Ca2Al6O11 (Pnnm); PBE0; low-frequency dielectric constant: 13.6
Mo3B2 (P4/mbm, #127); isotropic Eliashberg theory in PBEsol; isotropic Migdal–Eliashberg critical temperature: 5.0 K